Simulation summary

Formula & Symmetry & System & Functional & Remark & Result \\
\hline
C2H2 adsorbed on Al/Ni-terminated NiAl(110) & - & - & detailed balance with unit sticking on r²SCAN+rVV10//rev-vdW-DF2 & the same calculation in rev-vdW-DF2 missed its lab check on binding energies & log10 k_des (s⁻¹) at 200 °C -8.5; log10 k_des (s⁻¹) at 300 °C -4.1; log10 k_des (s⁻¹) at 400 °C -1.0 \\
thermal ALD of CoSi2 on Si-terminated CoSi2(111) from Co(acac)2, then SiH2Cl2 & - & doses: 10 Pa for 2 s then 100 Pa for 10 s, with 5 s purges, acac: acetylacetonate & a mean-field microkinetic model on rev-vdW-DF2 (worse than guessing on published processes) & this model missed its lab check; growth from the precursor alone may be false; the model has no sink for the precursor's carbon, so any that stays limits growth; saturation is unsure, as dense layers rebuild the surface; no growth of CoSi2, with solid SiO2 favoured; that may be false, as this functional puts deposition too far uphill & net growth per cycle (GPC) of Co at 100 °C 0.00 atoms/nm²; net growth per cycle (GPC) of Si at 100 °C 0.00 atoms/nm²; net growth per cycle (GPC) of Co at 300 °C 0.00 atoms/nm²; net growth per cycle (GPC) of Si at 300 °C 0.00 atoms/nm²; net growth per cycle (GPC) of Co at 400 °C 0.018 atoms/nm²; net growth per cycle (GPC) of Si at 400 °C 0.036 atoms/nm² \\
low-density amorphous structure of InGaZnO4 at 5.53 grams per cubic centimetre & - & In atom (bonded to 6 O at 2.08 to 2.35 Å), defect-free, melt-quenched sample 3 & r²SCAN with semicore states & such values missed their lab check, which had only other elements; a learned potential made the glass; the sign means little, as η is near 1 & ¹¹⁵In NMR quadrupolar coupling parameter C_Q -153 MHz \\
amorphous In-Ga-Zn oxide (In:Ga:Zn = 4:2:3) & - & O atom (bonded to 2 In, 1 Ga and 1 Zn; 3.30 Å from the defect) at an O vacancy holding two H (charge +2; as one H on metal and a hydroxyl; the missing O was bonded to 4 In; nearest metals In at 2.1 Å, In at 2.3 Å, In at 2.6 Å, In at 2.6 Å and In at 3.3 Å) & LAK on r²SCAN geometries & such values missed their lab check; a learned potential made the glass & C_Q(¹⁷O) -3.36 MHz \\
amorphous SiO2 film surface with an areal OH density of 4.1/nm² & - & reaction O-H* + Hf(MeCp)2Me2 → O-Hf(MeCp)Me2* + MeCpH (Hf(MeCp)2Me2 = dimethylbis(methylcyclopentadienyl)hafnium), at a gas pressure of 10 Pa, in a 1.45 nm² simulation cell & transition-state theory on optB88-vdW//r²SCAN+rVV10 & r2SCAN+rVV10 missed its lab check on sticking probabilities; one patch of a glass that a learned potential made; the saddle may be that of another motion; the slab has a lower form; with estimated vibrations & lg(r_net / s⁻¹) per site, competing pathways excluded, T = 150 °C -3.3; lg(r_net / s⁻¹) per site, competing pathways excluded, T = 250 °C -2.3; lg(r_net / s⁻¹) per site, competing pathways excluded, T = 350 °C -2.3; lg(r_net / s⁻¹) per site, competing pathways excluded, T = 450 °C -2.3 \\
oxygen interstitial defect in a-In-Zn-O, In/Zn = 1/3 & - & at a site where it rests at charge 0 as a peroxide ion, with O bonded to Zn at 2.06 Å, Zn at 2.06 Å, In at 2.40 Å, and O bonded to Zn at 1.96 Å, Zn at 2.16 Å, Zn at 2.24 Å, Fermi level at the conduction band minimum, against ½O2 & HSE06 & a learned potential made the glass; not checked against measurements, and a related check on crystals missed; one site in one model; includes a lasting rearrangement of the glass & formation energy at charge -2 -0.56 eV \\
amorphous In-Ga-Zn-O (In:Ga:Zn = 3:2:1) & - & O atom (bonded to 1 In, 1 Ga and 1 Zn; 3.27 Å from the defect) at interstitial H (charge -1; as a hydroxyl; nearest metals Zn at 2.5 Å, Ga at 2.5 Å, In at 2.7 Å, In at 2.8 Å and Ga at 3.0 Å) & LAK on r²SCAN geometries & such values missed their lab check; a learned potential made the glass; metals trap two of the electrons, and in HSE06 such forms are almost never as stable as charge +1 & C_Q(¹⁷O) 4.21 MHz \\
Y-doped wurtzite AlN with Y on 16.7% of cation sites & - & (0001) film, +2% biaxial strain, one Al40Y8N48 SQS, single-domain & r2SCAN & not checked against measurements & e33 2.09 C m⁻²; e31 -0.58 C m⁻²; e15 -0.22 C m⁻²; clamped-film piezoelectric coefficient e31,f -1.47 C m⁻² \\
hexagonal niobium disilicide (NbSi2) & P6222, No. 180 & free-standing (0001) nanofilm (thickness 0.22 nm), 1 monolayer & RPBE on rescaled r²SCAN geometries & not checked against measurements & E − E_bulk per atom at 0 K 1.778 eV atom⁻¹; excess energy per unit nominal surface area at 0 K 2.10 J/m^2 \\
gas-phase dissociative ionization e⁻ + TaCl5(NMe3) → TaCl5 + NMe3⁺ + 2 e⁻ & - & - & PBE0-D3(BJ)//ωB97X-D3(BJ) & not checked against measurements & thermodynamic energy threshold E_thr at 0 K 8.58 eV \\
orthorhombic Pd5Ga3 & Pbam, No. 55 & r2SCAN-relaxed structure, c < a < b & LAK + Boltzmann transport with a constant mean free path & not checked against measurements & three-axis-averaged transverse orbital Δρ/ρ(0) at Bℓ = 100 T nm (ℓ the mean free path) 2.5 %; three-axis-averaged transverse orbital Δρ/ρ(0) at Bℓ = 1000 T nm (ℓ the mean free path) 53 %; longitudinal Lorentz-force magnetoresistance Δρ/ρ_0 (three-axis mean, B × mean free path = 100 T nm) 1.6 %; longitudinal Lorentz-force magnetoresistance Δρ/ρ_0 (three-axis mean, B × mean free path = 1000 T nm) 24 % \\
CpH on W(110) & - & - & rev-vdW-DF2 & this method missed its lab check on binding energies & harmonic-oscillator adsorption free energy at 10 Pa, 200 °C -1.27 eV; harmonic-oscillator adsorption free energy at 10 Pa, 300 °C -0.99 eV; harmonic-oscillator adsorption free energy at 10 Pa, 400 °C -0.71 eV \\